Simulation summary

Task: estimate the rev-vdW-DF2//r2SCAN+rVV10 result for the reaction O-[C5H13O2Si]* + MoO2Cl2 → O-MoO2Cl* + [C5H13O2Si]Cl at a full inhibitor layer of trimethoxy(propyl)silane (bound by Si(nPr)(OMe)3 + H* → SiC5H13O2* + CH4O; 0.7 per nm²) on methylated a-SiO2 representing SiOCH, with surface densities of 2.8 nm⁻² for Si-CH3 and 1.4 nm⁻² for OH (cell footprint 1.45 nm²) (remark: not checked against measurements; one patch of a glass that a learned potential made; the slab may have a lower form).
Answer: ETS relative to the separated reactants 0.91 eV, surface reaction barrier starting from the adsorbed state 1.34 eV, ΔE_rxn (separated reactants → adsorbed products) 0.01 eV and reaction energy from the separated reactants to the separated products 0.63 eV